Simulation summary

At the r2SCAN+rVV10 level, a surface Hf atom (bonded to 6 O, and to C of the adsorbate; 0.8 Å below the adsorbate-free surface's top heavy atom) beside intact adsorbed InMe3 on HfO2(-111) (monoclinic, clean surface) (surface coverage 0.76 nm⁻²) shows a shortest bond length Hf-O of 2.07 Å, a longest bond length Hf-O of 2.26 Å and a bond length Hf-C (to the adsorbate) of 2.63 Å.